Computed values

| compound | symmetry | system | theory | quadrupole splitting (Ir) [mm/s] | field gradient Vzz (Ir) [×10²¹ V/m²] | field gradient's asymmetry (Ir) |
|---|---|---|---|---|---|---|
| Zr4IrZn | #97 | recoil-free γ-ray resonance absorption by iridium-193 | r2SCAN meta-GGA | -0.64 | -4.13 | 0.00 |
| cubic Laves phase YbIr2 | - | recoil-free γ-ray resonance absorption by iridium-193 | r2SCAN meta-GGA | -3.06 | -19.8 | 0.01 |